Computed values

| compound | system | method | remark | result |
|---|---|---|---|---|
| Ge-centred dangling bond with Si₂Ge back-bonds near the SiO2/Si0.5Ge0.5(001) interface with Si0.5Ge0.5 at its own relaxed lattice constant | 1.4 Å into the Si0.5Ge0.5 from interface 1, total charge 0, reaction: Ge-H + H2O → Ge-OH + H2 | r²SCAN | one path at one site in one model; not checked against measurements | initial-state energy EIS referenced to the isolated neutral passivated dangling bond and H2O(g) -0.05 eV; E(TS) w.r.t. isolated passivated site (q = 0) + gas-phase H2O 1.48 eV; product-state energy referenced to the isolated neutral passivated defect and gaseous H2O 0.35 eV |
| a Ga dangling bond (backed by three As) near the interface of Al2O3 on In0.5Ga0.5As(110) | 1.2 Å into the In0.5Ga0.5As from interface 1, the upper (110) face of In0.5Ga0.5As against Al2O3, total charge 0, reaction: Ga-H + H2O → Ga-OH + H2 | HISS | one path at one site in one model; not checked against measurements | initial-state energy EIS referenced to the isolated neutral passivated dangling bond and H2O(g) -0.34 eV; E(TS) w.r.t. isolated passivated site (q = 0) + gas-phase H2O 0.55 eV |